First-principles data

- Y2TiPd9 (P4/mmm, no. 123), Y(i)^{0} center, 24-atom cell, from the pure elements: MS-PBEl (remark: doubtful: it includes the strain energy of another functional's geometry) defect formation enthalpy ΔHf 5.83 eV
- La2CoZnBi (P4/mmm, no. 123), Zn(Bi)^{0} center, 30-atom cell, from the pure elements: MACE-MPA-0 (machine-learned potential) defect formation enthalpy ΔHf 1.90 eV
- ScRhCoSi2 (I-4m2, no. 119), Si(Co)^{0} center, 25-atom cell, from the pure elements: MS-B86bl (remark: doubtful: it includes the strain energy of another functional's geometry) defect formation enthalpy ΔHf 1.63 eV
- Pb6Se5Te (C2/m), neutral Se-on-Pb antisite (site 1 of 2), 36-atom cell, from the pure elements: MACE-MPA-0 (machine-learned potential) defect formation enthalpy ΔHf 2.03 eV
- SrGa2O4 (Ama2, no. 40), V(O)^{0} center (site 1 of 3), 42-atom cell, from the pure elements: PBEsol defect formation enthalpy ΔHf 3.92 eV
- Mg2Au4Sn (C2/m, no. 12), V(Sn)^{0} center, 42-atom cell, from the pure elements: r2SCAN+SOC (remark: doubtful: it includes the strain energy of another functional's geometry) defect formation enthalpy ΔHf 0.19 eV
- Ti8C4O3 (C2/m, no. 12), V(Ti)^{0} center (next to 2 C and 3 O), 30-atom cell, from the pure elements: HSE06 (remark: doubtful: it includes the strain energy of another functional's geometry) defect formation enthalpy ΔHf 2.78 eV
- Ga4Al3N5P2 (Cm, no. 8), V(N)^{0} center (site 5 of 5), 28-atom cell, from the pure elements: SOGGA (remark: doubtful: it includes the strain energy of another functional's geometry) defect formation enthalpy ΔHf 3.11 eV
- In2Al5P2As5 (Cm, no. 8), P(In)^{0} center (next to 4 As), 42-atom cell, from the pure elements: r2SCAN+SOC defect formation enthalpy ΔHf 2.37 eV
- Ti5Pt4NiGe5 (Cm, no. 8), O(i)^{0} center, 45-atom cell, from the pure elements: HSE06 (remark: doubtful: it includes the strain energy of another functional's geometry) defect formation enthalpy ΔHf -0.30 eV
- V4C3 (Cmmm, no. 65), Vac(V)^{0} center (5-fold site), 28-atom cell, V-rich: optB88-vdW (remark: doubtful: it includes the strain energy of another functional's geometry) defect formation enthalpy ΔHf 4.68 eV
- Pt2Pd8Sn (P-1, no. 2), Sn(Pt)^{0} center, 33-atom cell, from the pure elements: HSE06 (remark: doubtful: it includes the strain energy of another functional's geometry) defect formation enthalpy ΔHf -2.62 eV